1. hexagonal Au2 Hg1 Sc1 Si2 [P-6m2], +3% (0001) biaxial strain: PET-OMAD-S (machine-learned potential) energy relative to the unstrained cell 17.46 meV/atom, mean in-plane stress, positive in tension 4.387 GPa
2. tetragonal Cd2 Ge1 P4 Sn1 [I-4], +2.4% (100) biaxial strain: DFT (LDA) energy relative to the unstrained cell 7.587 meV/atom, mean in-plane stress, positive in tension 2.227 GPa
3. tetragonal Ge1 O8 Si1 Zr2 [I-4m2], +2% (110) biaxial strain: rigid-ion Morse (force field) energy relative to the unstrained cell 8.878 meV/atom, mean in-plane stress, positive in tension 6.088 GPa
4. orthorhombic ordered Cd0.75Zn0.25Se [Amm2], under +3.6% shear between [010] and [100]: DFT (LDA) energy relative to the unstrained cell 1.142 meV/atom, shear stress 0.392 GPa
5. Zr2CS MAX phase, -1.5% (10-10) biaxial strain: PET-OMat-S (machine-learned potential) energy relative to the unstrained cell 7.794 meV/atom, mean in-plane stress, positive in tension -5.421 GPa
6. rhombohedral LaAlO3 [R-3c], under +0.75% shear between [1-100] and [11-20]: PET-MAD-S 1.6 (machine-learned potential) energy relative to the unstrained cell 0.262 meV/atom, shear stress 1.017 GPa
7. orthorhombic Al2 B1 P3 [Imm2], +2.25% biaxial (001) strain at constant perpendicular cell length: DFT (LDA) energy relative to the unstrained cell 12.15 meV/atom, mean in-plane stress, positive in tension 4.957 GPa
8. C40 WSi2, -1% (10-10) biaxial strain: PET-MAD-S 1.6+D3(BJ) (machine-learned potential) energy relative to the unstrained cell 4.163 meV/atom, mean in-plane stress, positive in tension -5.238 GPa
9. orthorhombic Ca1 F1 H3 K2 [Immm], +0.5% (001) biaxial strain: PBEsol+D4 energy relative to the unstrained cell 0.211 meV/atom, mean in-plane stress, positive in tension 0.357 GPa
10. B5N3PAs [Imm2], +0.75% shear strain between [001] and [100]: DFT-PBEsol energy relative to the unstrained cell 0.353 meV/atom, shear stress 1.828 GPa
11. wolframite InTaO4, +1% biaxial (001) strain at constant perpendicular cell length: vdW-DF3-opt1 energy relative to the unstrained cell 2.478 meV/atom, mean in-plane stress, positive in tension 3.883 GPa
12. zinc-blende GaAs [F-43m], +3.6% uniaxial strain along [111]: PET-OMat-S+D3(BJ) (machine-learned potential) energy relative to the unstrained cell 11.12 meV/atom, uniaxial stress, positive in tension 4.288 GPa
13. wurtz-stannite MgCu2SiS4, +1% (001) biaxial strain: DFT-PBEsol energy relative to the unstrained cell 1.638 meV/atom, mean in-plane stress, positive in tension 1.432 GPa
14. 4H-SnS2, under +2.25% shear between [1-100] and [11-20]: optB88-vdW energy relative to the unstrained cell 1.592 meV/atom, shear stress 0.961 GPa
15. trigonal Al1 N3 Sc1 Y1 [P3m1], uniaxial ε_[1-100] = +1.6%, ε_⊥ = 0: N12 energy relative to the unstrained cell 2.960 meV/atom, uniaxial stress, positive in tension 5.649 GPa
16. tetragonal As2 Au1 In3 Te2 [P-4m2], under +4.5% shear between [110] and [001]: DFT (LDA) energy relative to the unstrained cell 5.066 meV/atom, shear stress 1.186 GPa